DFT results

* tetragonal MgNi6Ga (#123), fixed MgPt6Ga cell: TASK theoretical E_gap 0.00 eV
* triclinic Sb4Te4Se3S (#1): hybrid DFT (HSE06) theoretical E_gap 0.00 eV